DFT (r2SCAN) gives B6FeMg2 (Pbam) a DOS(E_F) of 0.20 per eV per atom.

DFT (r2SCAN) gives TiMo2Cr (F-43m) a DOS(E_F) of 0.80 per eV per atom.

DFT (r2SCAN) predicts that EuGa3LaO7 (Cmm2) has a DOS(E_F) of 0.21 per eV per atom.

DFT (r2SCAN) gives CoRuScTi (F-43m) a DOS(E_F) of 0.33 per eV per atom.

DFT (r2SCAN) gives Cr6P4Ti (P-6m2) a DOS(E_F) of 0.40 per eV per atom.

DFT (r2SCAN) predicts that Y2MnNi3P4 (P-4m2) has a DOS(E_F) of 0.32 per eV per atom.

DFT (r2SCAN) predicts that ordered RhSb0.5As0.5 (P21/m) has a DOS(E_F) of 0.46 per eV per atom.

DFT (r2SCAN) predicts that Ag4Se (I4/m) has a DOS(E_F) of 0.13 per eV per atom.

DFT (r2SCAN) gives La3Ni7Cu2 (R-3m) a DOS(E_F) of 0.61 per eV per atom.

DFT (r2SCAN) predicts that Au2Mg2Y (P21/m) has a DOS(E_F) of 0.42 per eV per atom.

r2SCAN+rVV10 gives AgCa2NSr (P4/mmm) a DOS(E_F) of 0.53 per eV per atom.

DFT (r2SCAN) gives ordered LaPt2Ga0.5Al0.5 (P-3m1) a DOS(E_F) of 0.44 per eV per atom.

DFT (r2SCAN) predicts that InMgPt (P-62m) has a DOS(E_F) of 0.32 per eV per atom.

DFT (r2SCAN) gives Fe2GaPt5 (Pbam) a DOS(E_F) of 0.45 per eV per atom.

DFT (r2SCAN) predicts that BaCaPd2P2 (P-3m1) has a DOS(E_F) of 0.58 per eV per atom.

DFT (r2SCAN) gives Cu2Pd3Zn (P4/mmm) a DOS(E_F) of 0.21 per eV per atom.

DFT (r2SCAN) gives NiTaZr (Fmmm) a DOS(E_F) of 0.77 per eV per atom.

r2SCAN+rVV10 predicts that Cu2SnTe3 (Fdd2) has a DOS(E_F) of 0.052 per eV per atom.

r2SCAN+rVV10 predicts that BaLa4Se6 (Cmcm) has a DOS(E_F) of 0.34 per eV per atom.

DFT (r2SCAN) gives Al3FeRh2Ti3 (P-62m) a DOS(E_F) of 0.38 per eV per atom.

DFT (r2SCAN) predicts that Ba2Ga4PdPt3 (P-4m2) has a DOS(E_F) of 0.52 per eV per atom.

DFT (r2SCAN) predicts that CFe2GeSiZr2 (Cm) has a DOS(E_F) of 0.29 per eV per atom.

DFT (r2SCAN) predicts that Co6Si6Ti (P6/mmm) has a DOS(E_F) of 0.31 per eV per atom.

DFT (r2SCAN) gives CoTaZn2 (P4mm) a DOS(E_F) of 0.48 per eV per atom.

DFT (r2SCAN) gives Ti4CuAl3 (Pmma) a DOS(E_F) of 0.52 per eV per atom.

DFT (r2SCAN) gives FeMo3Ta6 (P21/m) a DOS(E_F) of 0.64 per eV per atom.

DFT (r2SCAN) predicts that AlCaCu2Zn (Imm2) has a DOS(E_F) of 0.52 per eV per atom.

DFT (r2SCAN) gives BCHfNi (P4/nmm) a DOS(E_F) of 0.49 per eV per atom.

DFT (r2SCAN) gives dinickel silicide (P-62m) a DOS(E_F) of 0.30 per eV per atom.

DFT (r2SCAN) gives C2Sc2Zr (R-3m) a DOS(E_F) of 0.41 per eV per atom.

DFT (r2SCAN) predicts that KCuMnS3 (P21/m) has a DOS(E_F) of 0.28 per eV per atom.

DFT (r2SCAN) predicts that Cu5Ge (R32) has a DOS(E_F) of 0.29 per eV per atom.